Simulation summary

Zr5FePt2 [Pbam] by r2SCAN+rVV10 -> heat of formation -0.58 eV per atom
K2Hg2SO3Cl4 [P2_1/m, #11], indium substitutional on mercury (next to 2 Cl), 1 in 4 by DFT (PBEsol) -> substitution energy -0.44 eV
Sc3Rh2Al [P4/mmm, #123], (101) surface, 12.3 Å film by DFT (PBEsol) -> γ_surf 1.99 J/m²
PtAg, (10-11) film, about 9 Å thick ({20-21} on the underlying hexagonal axes), with Zn for the outermost Ag by DFT (PBEsol) -> average nearest-neighbor distance ⟨dNN⟩ 2.647 Å, thickness t measured between outermost atomic centres 8.786 Å, nearest-neighbour distance from a substitution site to the rest of the slab 2.525 Å